DFT results

* B1 CaSe, Cu(Ca) center, 1 in 16: LDA substitution energy 5.74 eV
* orthorhombic CdZnSSe (Pmm2, orthorhombic), Ag(Cd) center, 1 in 8: LDA (remark: doubtful: it includes the strain energy of another functional's geometry) substitution energy 1.68 eV
* tetragonal GeFe2O4 (I41/amd, tetragonal), Sb(Ge) center, 1 in 4: vdW-DF2 (remark: doubtful: it includes the strain energy of another functional's geometry) substitution energy 1.70 eV
* SiGe (P3m1), In substituting for Si, 1 in 18: revTPSS (remark: doubtful: it includes the strain energy of another functional's geometry) substitution energy 0.79 eV
* monoclinic Cd2SeSO8 (Pm, monoclinic), Bi(Cd) center (site 2 of 2), 1 in 4: r2SCAN (remark: doubtful: it includes the strain energy of another functional's geometry) substitution energy 2.20 eV
* rhombohedral CdSnAs2 (R-3m, rhombohedral), Ga(Sn) center, 1 in 7: MACE-MPA-0 (machine-learned potential) substitution energy 0.10 eV
* trigonal Zn6S5Se (P3m1, trigonal), Sb(S) center (site 3 of 5), 1 in 20: PBE substitution energy 2.92 eV
* orthorhombic Re2MoO9 (Cmmm, orthorhombic), P(O) center (site 4 of 4), 1 in 18: LDA (remark: doubtful: it includes the strain energy of another functional's geometry) substitution energy 7.45 eV
* Ge3Si3N8 (R3), Sb substituting for Ge, 1 in 6: LDA (remark: doubtful) substitution energy 3.62 eV
* PtCuAl3 (P3m1), Co substituting for Cu, 1 in 6: MACE-MPA-0 (machine-learned potential) substitution energy -0.92 eV
* BaSi6N8O (Cm), V substituting for Si (next to 3 N and 1 O), 1 in 12: r2SCAN (remark: doubtful) substitution energy 2.10 eV
* diamond (C), N(C) center, 1 in 54: LDA (remark: doubtful: it includes the strain energy of another functional's geometry) substitution energy 3.81 eV
* orthorhombic Mg5Al3 (Amm2, orthorhombic), Zn(Al) center (site 2 of 3), 1 in 24: PBE substitution energy -0.08 eV
* Nb2C (Pnma), N substituting for C, 1 in 8: r2SCAN substitution energy -1.35 eV
* tetragonal HfZrSi2O8 (I-4, tetragonal), P(O) center (site 1 of 2), 1 in 16: PBEsol (remark: doubtful: it includes the strain energy of another functional's geometry) substitution energy 8.30 eV
* trigonal ZrRuP (P31m, trigonal), Au(Ru) center, 1 in 9: r2SCAN (remark: doubtful: it includes the strain energy of another functional's geometry) substitution energy 1.51 eV
* hexagonal MoSeTe (P-6m2, hexagonal), Bi(Te) center, 1 in 8: PET-MAD-S 1.6+D3(BJ) (machine-learned potential) substitution energy 0.90 eV
* hexagonal WSi2 (P6222), Nb substituting for W, 1 in 9: r2SCAN substitution energy -0.96 eV
* orthorhombic TaTi3Si4 (Pmmm, orthorhombic), Ag(Ti) center (site 1 of 3), 1 in 12: r2SCAN (remark: doubtful: it includes the strain energy of another functional's geometry) substitution energy 2.49 eV
* SnTi2O6 (C2), Sb substituting for Ti, 1 in 8: WC (remark: doubtful: it includes the strain energy of another functional's geometry) substitution energy 7.28 eV
* vacancy-ordered double perovskite Rb2SnBr6, Pb(Sn) center, 1 in 4: r2SCAN substitution energy 1.27 eV
* trigonal S (P3221, trigonal), Sb(S) center, 1 in 27: PBE substitution energy 0.46 eV
* orthorhombic Ba3AlAs3 (Cmce, orthorhombic), Cs(Ba) center (7-fold site), 1 in 12: PBEsol substitution energy 2.14 eV
* rhombohedral AlInGa2S6 (R3, rhombohedral), Zn(Ga) center (site 1 of 2), 1 in 6: PBEsol substitution energy 1.08 eV
* trigonal GaAlPAs (P3m1, trigonal), Si(Ga) center (next to 3 As and 1 P), 1 in 8: SevenNet-0 (machine-learned potential) substitution energy 0.56 eV
* PtNi2CuAl6 (P3m1), Si substituting for Al (next to 6 Ni), 1 in 18: LDA (remark: doubtful: it includes the strain energy of another functional's geometry) substitution energy 0.30 eV
* trigonal Mo2S2SeTe (P3m1, trigonal), Al(Mo) center (site 4 of 4), 1 in 12: vdW-DF (remark: doubtful: it includes the strain energy of another functional's geometry) substitution energy 1.83 eV
* monoclinic Cu4InGa3O8 (P2/m, monoclinic), Sn(Ga) center (site 1 of 3), 1 in 6: PBEsol substitution energy 1.84 eV
* hexagonal TaMoSe4 (P-6m2, hexagonal), I(Se) center (next to 3 Mo), 1 in 16: PET-OMat-S (machine-learned potential) (remark: doubtful: it includes the strain energy of another functional's geometry) substitution energy 1.21 eV
* MgAgAs-type TiPtGe, Ni(Pt) center, 1 in 8: PBE substitution energy 0.67 eV
* orthorhombic TiTaAl2 (Cmmm, orthorhombic), Zr(Ta) center, 1 in 9: PBEsol substitution energy -0.25 eV
* trigonal BeCd3Zn2S6 (P3m1, trigonal), Al(Cd) center (site 1 of 3), 1 in 9: r2SCAN substitution energy 0.17 eV